Computed values

| Compound | Symmetry | System | Functional | Result |
|---|---|---|---|---|
| AgMgBaGe2 | I-4m2, no. 119 | - | BEEF-vdW | N(E) within ~0.2 eV of EF 0.280 states/eV per atom |
| RuTi2Si2 | Immm, no. 71 | +1.6% biaxial strain parallel to (001), zero out-of-plane strain | PBEsol | N(E) within ~0.2 eV of EF 0.708 states/eV per atom; total energy per atom referenced to zero strain 11.36 meV per atom; average in-plane stress (tensile positive) 7.490 GPa |
| AlCo3Ti2 | R-3m, no. 166 | at the lattice parameters of Sc2Co3Al | TPSS | N(E) within ~0.2 eV of EF 0.992 states/eV per atom |
| RuV3 | Immm, no. 71 | - | PBEsol | N(E) within ~0.2 eV of EF 0.647 states/eV per atom; mean Fermi speed 4.476 10⁵ m/s |
| Rb | I4/mmm | - | HSE06 | N(E) within ~0.2 eV of EF 0.761 states/eV per atom; mean Fermi speed 8.953 10⁵ m/s |
| AlCuNi | Imm2, no. 44 | at the lattice parameters of PtCuAl | optB86b-vdW | N(E) within ~0.2 eV of EF 0.499 states/eV per atom; mean Fermi speed 6.126 10⁵ m/s |
| In2Ga2BSb5 | I-4m2 | - | PBEsol | N(E) within ~0.2 eV of EF 0.097 states/eV per atom; Voigt–Reuss–Hill shear modulus 25.57 GPa; VRH Young's modulus 66.09 GPa; elastic stiffness constant C11 83.47 GPa; elastic stiffness constant C12 33.94 GPa; elastic stiffness constant C13 40.00 GPa |
| A15 IrV3 | Pm-3n, no. 223 | +3% uniaxial strain parallel to [001] | BEEF-vdW | N(E) within ~0.2 eV of EF 0.706 states/eV per atom; total energy per atom referenced to zero strain 13.96 meV per atom; tension-positive uniaxial stress 10.81 GPa |
| CGeSi3 | R3m, no. 160 | - | PBEsol | N(E) within ~0.2 eV of EF 0.153 states/eV per atom |
| GaAu2Hf | P4/mmm, no. 123 | - | AM05 | N(E) within ~0.2 eV of EF 0.653 states/eV per atom; mean Fermi speed 5.296 10⁵ m/s |
| Zr5Mo | C2/m | -1.2% biaxial strain in the (001) plane | SG4 | N(E) within ~0.2 eV of EF 1.322 states/eV per atom |
| BiSnHgSb | I212121, no. 24 | - | AM05 | N(E) within ~0.2 eV of EF 0.120 states/eV per atom |